Simulation summary

reaction Rh(hfac)(CO)2* → Rh(CO)2* + hfac* on Rh(111) precovered with 5.7 NH per nm², 1.57 nm² cell, hfac: hexafluoroacetylacetonate by harmonic transition-state theory on RPBE//rev-vdW-DF2 (remark: the barrier may be too high, as the path starts above the reactants' lowest state; may be too fast, as any rise to the separated fragments isn't counted) -> log10 of the forward rate constant in s⁻¹ (200 °C) -17.9, log10 of the forward rate constant in s⁻¹ (300 °C) -12.4, log10 of the forward rate constant in s⁻¹ (400 °C) -8.5, log10 of the reaction probability per collision from the gas (300 °C, if the layer doesn't block it) -27.7
Cl loss from SiH₃Cl* to give SiH₃* and Cl* on the Si-terminated (112) facet of tetragonal-phase WSi₂ already carrying 12.9 O adatoms per nm², 1.24 nm² surface supercell by harmonic transition-state theory on optB88-vdW//rev-vdW-DF2 (remark: the same calculation in rev-vdW-DF2 missed its lab check on clean surfaces' barriers; the surface itself rearranges; it may split as it lands; may include a further rebuilding of the surface) -> log10 of the forward rate constant in s⁻¹ (200 °C) -4.9, log10 of the forward rate constant in s⁻¹ (300 °C) -1.9, log10 of the forward rate constant in s⁻¹ (400 °C) 0.1
dissociation of adsorbed CHC(O)CHC(CH)O into adsorbed CHC(O)CC(CH)O and H on Ir(100) by harmonic transition-state theory on RPBE//rev-vdW-DF2 (remark: the barrier may be far too high, as the top wasn't joined to the reactant; no saddle, as the path falls straight to the products) -> log10 of the forward rate constant in s⁻¹ (200 °C) 13.0, log10 of the forward rate constant in s⁻¹ (300 °C) 13.1, log10 of the forward rate constant in s⁻¹ (400 °C) 13.1, log10 of the backward rate constant in s⁻¹ (300 °C, per site at unit coverages) 4.0
the reaction CH3OH* → CH3O* + H* on Ru(0001) precovered with 1.3 dmpd per nm², 1.59 nm² cell, dmpd: 2,4-dimethylpentadienyl by harmonic transition-state theory on optB88-vdW//rev-vdW-DF2 (remark: the same calculation in rev-vdW-DF2 missed its lab check on clean surfaces' barriers) -> log10 of the forward rate constant in s⁻¹ (200 °C) 9.4, log10 of the forward rate constant in s⁻¹ (300 °C) 10.0, log10 of the forward rate constant in s⁻¹ (400 °C) 10.4, log10 of the backward rate constant in s⁻¹ (300 °C, per site at unit coverages) 4.5